Computed values

At the RPBE//r²SCAN+rVV10 level, the reaction Mg(PF3)* + PF3(g) → Mg(PF3)2* at a top Mg atom (originally bonded to 5 Cl) on MgCl2 (10-14) (1.56 nm² supercell) (remark: not checked against measurements; a state may be metastable) shows a ΔE of ligand uptake of 0.69 eV.
At the ωB97M-V/SMD//B3LYP-D4 level, the aqueous cleavage of the Si-N bond of SiF3-N(SiH3)2 (a cluster model of silicon nitride) by OH⁻ (4 further explicit waters, etchant at 1 mol/L, associative path) (remark: this method missed its lab check) shows a Gibbs free energy of association of the separated reactants into the reactant complex at 25 °C of 31.4 kJ/mol, a ΔG(TS2, 2 H transfers) vs. separated reactants at 25 °C of 3.5 kJ/mol, a relative free energy at 25 °C of the adduct formed as the second intermediate, with the sum of the isolated reactants set to zero of -83.9 kJ/mol, a free energy of TS3 with respect to the isolated reactants at 25 °C for Si–N bond cleavage with 2 hydrogen transfers of -1.9 kJ/mol and a relative Gibbs energy of the post-reaction complex (25 °C, separated reactants as zero) of -100.0 kJ/mol.
According to LAK on r²SCAN geometries, an In atom (with a share of the trapped electrons; neighbours O at 2.15, 2.24, 2.29 and 2.29 Å; nearest metal In at 2.88 Å; 2.81 Å from the defect) at interstitial H (charge -1; as a hydroxyl; nearest metals In at 2.5 Å, Ga at 2.7 Å, In at 2.8 Å, In at 2.8 Å and In at 3.1 Å) in amorphous In-Ga oxide (In:Ga = 3:1) (remark: such values missed their lab check, which had only other elements; a learned potential made the glass; metals trap two of the electrons, and in HSE06 such forms are almost never as stable as charge +1) has a C_Q(¹¹⁵In) of -354 MHz and an EFG asymmetry parameter η of 0.52.
According to r²SCAN+rVV10, a C atom (in C3H9Si; bonded to 3 H and Si; one of 3 alike) of the adsorbed product of the step SiMe3(NMe2) → SiMe3* + NMe2* on adsorbate-free Cu(110) (adsorbed at an areal density of 0.93/nm²) (remark: the product may have lower forms) has a minimum C–H bond length of 1.09 Å, a largest bond length d(C–H) of 1.10 Å, a C-Si bond distance of 1.89 Å and a vertical distance above the highest heavy atom of the adsorbate-free surface of 2.9 Å.
According to r²SCAN+rVV10, a top Hf atom (originally bonded to 4 O and 3 Cl) carrying 1 NH2 (the surface has 1 Cl fewer) on chlorinated monoclinic HfO2(-111), with 9.2 Cl per nm² (1.31 nm² cell) (remark: a state may be metastable; includes the strain of a crowded layer) has an atomic charge of Hf from Bader analysis of 2.50 e, a total net charge on the ligands (Bader) of -0.57 e, an outward displacement Δz of the hafnium atom of 2.53 Å, a shortest bond length between the Hf atom and the surface of 2.39 Å and a remaining back-bond count of the Hf atom to the surface of 4.
At the binary-encounter-Bethe (BEB) theory on G0W0 levels//ωB97X-D3(BJ) level, gaseous WF6(PMe3) (name: hexafluoro(trimethylphosphine)tungsten) (remark: not checked against measurements) shows an electron collisional ionisation rate coefficient in a Maxwellian plasma with kT_e = 2 eV of 1.7e-16 m³/s, an electron collisional ionisation rate coefficient in a Maxwellian plasma with kT_e = 3 eV of 2e-15 m³/s, an electron collisional ionisation rate coefficient in a Maxwellian plasma with kT_e = 5 eV of 1.8e-14 m³/s and an electron collisional ionisation rate coefficient in a Maxwellian plasma with kT_e = 10 eV of 1.2e-13 m³/s.
At the HSE level, the tellurium–germanium complex (Te_Si–Ge_Si) in diamond cubic silicon (Fd-3m, #227) (μ_tot(q = +1) = 1 μB, μ_tot(q = 0) = 0 μB) (remark: depends on the cell's size; such values missed their lab check) shows a PL FWHM (0 K, electron capture, initial charge +1) of 0.05 eV and a PL FWHM (0 K, hole capture, initial charge 0) of 0.05 eV.
At the ωB97M-V//r²SCAN+rVV10 level, the reaction Fe(CO)5 → Fe(CO)4* + CO (neutral ligand's displacement) on α-cristobalite SiO2(101) with 4.9 single silanols per nm² (1.63 nm² cell) (remark: not checked against measurements) shows a binding energy before reaction (negative if bound) of -0.55 eV, an energy of the separated products relative to the separated reactants of 0.72 eV, a pre-desorption reaction energy, from separated reactants to adsorbed products of 0.51 eV and a desorption energy of the gaseous product of 0.21 eV.
According to HSE06 on r²SCAN geometries, a Zn atom (with a share of the trapped electrons; neighbours O at 2.02, 2.02 and 2.08 Å; nearest metal Ga at 2.46 Å; 1.74 Å from the defect) at an O vacancy (charge 0; the missing O was bonded to 1 Ga and 3 Zn; nearest metals Ga at 1.4 Å, Zn at 1.7 Å, Zn at 1.8 Å, Zn at 2.5 Å and Zn at 3.5 Å) in amorphous In-Ga-Zn oxide (In:Ga:Zn = 1:3:6) (remark: such values missed their lab check; a learned potential made the glass) has a ⁶⁷Zn C_Q of 24.5 MHz and an EFG asymmetry parameter η of 0.46.
According to r²SCAN ΔSCF on HSE06 geometries, an N atom (bonded to 2 Si at 1.61 to 1.64 Å with an angle of 117°; 0.0 Å from the defect's centre; 4.4 Å into the amorphous Si3N4 from the interface) at an N dangling bond (backed by two Si) (charge -1; 4.4 Å into the amorphous Si3N4 from the interface) in a stack of SiO2-on-Si3N4 structure (remark: atoms' shifts narrowly missed their lab check; one small model of the interface) has a N 1s core-electron binding energy shift (ΔCEBE), zeroed at the interior average of the amorphous Si3N4 film without the defect of -2.58 eV.
At the r²SCAN+rVV10 level, the reaction Nb-O + HF → Nb-F + H-O of one molecule with one Nb-O bond in glassy Nb2O5 (transition structure for scission of a representative 2 Å bond in a 163° Nb–O–Nb bridge, target Nb bound to 6 O, departing O to 2 Nb) (remark: a learned potential made the glass; other bonds change too; the attacked bond doesn't fully break) shows a net Bader charge of the niobium atom under attack of 2.83 e, a leaving O Bader charge of -1.23 e, a Bader charge on the F atom of the molecule of -0.76 e and a Bader charge of the transferred hydrogen of 0.68 e.
According to r²SCAN-D4/SMD//B3LYP-D4, the aqueous reaction HfF3-OSi(OH)3 + H3PO4 (Hf–O cleavage, Hf silicate cluster model) (3 added explicit waters, c(etchant) = 1 mol/L, via initial addition of the new group to the metal) (remark: this method missed its lab check; the metal has fewer neighbors than in many solids, so may react far more easily than its film; the metal may hold too few waters; ωB97M-V's barriers on metals are below measured ones; forms with a further bridge, which can be much lower, were left out) has a maximum Gibbs energy rise from the reactants or any minimum to a later transition state at 25 °C of 40.3 kJ/mol and a per-bond log10 TST rate (rate in s⁻¹) for 1 M etchant at T = 25 °C of 5.7.
According to r²SCAN ΔSCF, a Ga atom (neighbours O at 1.85, 1.87 and 1.87 Å; H at 1.60 Å; nearest metal Ga at 3.08 Å; 1.6 Å from the defect) at an O vacancy holding two H (charge 0; as two H on metals; the missing O was bonded to 3 Ga; nearest metals Ga at 1.7 Å, Ga at 2.1 Å, Ga at 2.9 Å, Ga at 3.2 Å and Ga at 3.5 Å) in non-crystalline Ga2O3 (remark: not checked against measurements; a learned potential made the glass) has a ΔE_B(Ga 2p) with respect to the pristine-film Ga average of 0.45 eV.
At the HSE06 on r²SCAN geometries level, a Ga atom (bonded to 5 O; 3.78 Å from the defect) at an O vacancy (charge 0; the missing O was bonded to 1 In and 2 Ga; nearest metals In at 1.4 Å, Ga at 1.5 Å, Ga at 2.5 Å, In at 3.4 Å and Ga at 3.6 Å) in amorphous In-Ga mixed oxide with a molar In-to-Ga ratio of 1:5 (remark: such values missed their lab check; a learned potential made the glass; the sign means little, as η is near 1) shows a nuclear quadrupole coupling constant C_Q of ⁷¹Ga of -5.9 MHz.
According to RPBE ΔSCF on r²SCAN+rVV10 geometries, a Co atom (in C6H5CoO; bonded to 6 C, and to Ti of the surface) of the adsorbed product of the step CoCp(CO)2 → Co(C5H5)(CO)* + CO* on bare, unpassivated (100) TiN (adsorbed at an areal density of 0.86/nm²) (remark: its lab check passed, but had no case like this; its calibration, in a metal, may not carry over; the product may have lower forms; less sure for a transition metal in a compound) has a Co 2p3/2 binding energy (referenced to the Fermi level, calibrated to one measured line) of 778.74 eV.
According to r²SCAN, W at the Σ7 (321)[-111] symmetric tilt grain boundary in fcc Rh (substituting on the most open Rh site, one solute atom per 0.81 nm²) (remark: this method missed its lab check) has an impurity segregation energy with respect to the substitutional position in bulk Rh (negative = attractive) of 0.16 eV.
At the r²SCAN+rVV10 level, N2 adsorbed on GaN(0001), with NH2 on three in four of the top Ga atoms and NH3 on the rest (coverage 0.95 per nm², intact) (remark: not checked against measurements; the slab has an unscreened polarization field) shows an adsorption energy E_ads (negative = exothermic) of -0.11 eV.
At the r²SCAN+rVV10 level, hexafluoroacetylacetone (enol) adsorbed on bare wurtzite ZnO(10-10) (intact molecule, surface coverage 0.75 nm^-2) (remark: at best metastable, as a reacted form is lower in r2SCAN+rVV10) shows a net Bader charge of the adsorbate of -0.20 e and a shift in the local vacuum level above the surface upon adsorption of 0.47 eV.
At the G0W0@ωB97X-D3(BJ)//ωB97X-D3(BJ) level, gaseous GaF3(C2H4) (name: (ethylene)trifluorogallium) shows a binding energy of occupied level 1 counted down from the HOMO, degenerate levels counted once of 12.6 eV.
According to DD-PBE0 on HSE06 geometries, the vacancy–calcium complex (V_O–Ca_Y) in cubic yttria (charge 0, spin 1/2, on the Y site with 6 O at a mean 2.28 Å, about C1 symmetry, nucleus: Y with 5 O at 2.17 to 2.31 Å, 3.71 Å from the atom with the most spin) has a Voronoi spin population of the atom of 0.131 electrons.
At the LAK with a full core hole on r²SCAN geometries level, an O atom (neighbours Zn at 1.98 Å (which has 5 O), Zn at 2.08 Å (6 O), In at 2.14 Å (5 O), In at 2.18 Å (5 O)) in amorphous 3:1:1 indium-gallium-zinc oxide (non-defective cell, melt-quench realization 8, spectrum broadened by 1 eV, photon energies calibrated using the experimental ZnO peak) (remark: such values missed their lab check; a learned potential made the glass) shows an oxygen K-edge photoabsorption onset (defined by σ reaching 0.25 Mb) of 531.46 eV, an intensity-weighted mean energy of the O K-edge absorption (528–548 eV) of 538.46 eV, a 1st peak energy in O K-XANES (of 4 peaks) of 534.1 eV, an energy position of oxygen K-edge XANES peak 2 of 4 of 536.8 eV, an O K-edge absorption peak energy (3rd of 4 peaks) of 542.0 eV and an O K-edge XAS peak position (4th of 4 peaks) of 546.2 eV.
According to r²SCAN on PBEsol geometries, Nb-site Ge impurity at the screw dislocation (b = 1/2⟨111⟩) in niobium metal (Nb) (Im-3m, #229) (b = 1/2⟨111⟩, line direction ⟨111⟩, defect spacing of 8.5 Å along the line) (remark: this method missed its lab check in other metals) has a defect–dislocation interaction energy, with attraction counted as positive of 0.20 eV.
According to binary-encounter-Bethe (BEB) theory on G0W0 levels//ωB97X-D3(BJ), gaseous CoCp(NCMe) (name: (acetonitrile)(cyclopentadienyl)cobalt) (remark: not checked against measurements; a ground state's spin is unsure) has an electron-impact TICS at 50 eV of 20.7 Å², an electron-impact TICS at 70 eV of 22.3 Å², an electron-impact TICS at 100 eV of 22.3 Å², an electron-impact TICS at 200 eV of 18.6 Å², an electron-impact TICS at 500 eV of 11.5 Å² and an electron-impact TICS at 1000 eV of 7.12 Å².
At the ωB97M-V/SMD//B3LYP-D4 with no outer waters level, aqueous [Hf(C4H3O5)(OH)3]²⁻ (distorted octahedral, singlet, ligand bound by 1 alcohol O and 2 carboxyl O; ligand, in any protonation state: L-malate) shows a Hf IAO atomic charge of 1.66 e, an intrinsic atomic orbital charge on the L-malate ligand of -2.08 e, a mean IAO charge of the hydroxo ligands of -0.53 e and a most positive H atomic charge (IAO) of 0.388 e.
At the GGA-PBEsol level, Mg on B's site next to N on B's site in h-BN (P63/mmc) (at the measured lattice, charge +1, C1 symmetry) shows a length of the defect's shortest N-N bond of 1.278 Å.
At the rev-vdW-DF2//r²SCAN+rVV10 level, CO adsorbed on the clean GaSb(110) surface (intact molecule, surface coverage 0.63 nm^-2) (remark: the same calculation in r2SCAN+rVV10 missed its lab check) shows an adsorption energy E_ads (negative = exothermic) of -0.40 eV.
At the r²SCAN level, the oxygen–germanium complex (O_C–Ge_C) in diamond (carbon) (Cs-symmetric defect, net charge 0) shows a ⟨d(O–C)⟩ over 2 C neighbors of the defect O of 1.408 Å and a total magnetic moment (spin contribution) of 0 μB.
At the ωB97M-V/SMD//B3LYP-D4 level, the second intermediate in the aqueous oxidation of the Si-B bond of SiH2(OH)-BH3⁻ (a cluster model of boron-doped silicon) by H2SO5 (3 further explicit waters, etchant at 1 mol/L, its parts already together, multistep oxidation; at this point: adduct) shows a Wiberg bond index of the Si–B bond to the leaving group of 0.33, a partial charge on the central Si from IAO population analysis of 1.25 e and an IAO charge on the leaving B of -0.39 e.
According to r²SCAN ΔSCF on r²SCAN+rVV10 geometries, a surface Al atom (bonded to 3 O, and to C of the adsorbate; 0.5 Å above the adsorbate-free surface's top heavy atom) beside intact adsorbed C2H2 on bare α-Al2O3 (0001) substrate (adsorbed at an areal density of 0.73/nm²) (remark: its calibration, in a metal, may not carry over) has an E_B(Al 2p3/2) (adsorbate-free surface E_vac = 0, calibrated to one experimental line) of 78.14 eV.
According to r²SCAN, phosphorus on the indium site in zinc-blende indium(III) phosphide (charge 0, C3v symmetry, local vibrational mode: the 6th highest of 6, in a phonon gap) (remark: its lab check passed, but had no case like this) has a harmonic vibrational frequency of 211 cm⁻¹.
According to r²SCAN+rVV10, substitutional vanadium on the hafnium site in 1T-hafnium disulphide (P-3m1, #164) (remark: this charge state isn't settled) has a Bader charge of the V atom in charge state -2 of 1.41 e.
According to binary-encounter-Bethe (BEB) theory on G0W0 levels//ωB97X-D3(BJ), gaseous HfCp2(OH) (name: bis(cyclopentadienyl)(hydroxo)hafnium) (remark: not checked against measurements) has an electron collisional ionisation rate coefficient in a Maxwellian plasma with kT_e = 2 eV of 2.8e-15 m³/s, an electron collisional ionisation rate coefficient in a Maxwellian plasma with kT_e = 3 eV of 1.3e-14 m³/s, an electron collisional ionisation rate coefficient in a Maxwellian plasma with kT_e = 5 eV of 6.1e-14 m³/s and an electron collisional ionisation rate coefficient in a Maxwellian plasma with kT_e = 10 eV of 2.6e-13 m³/s.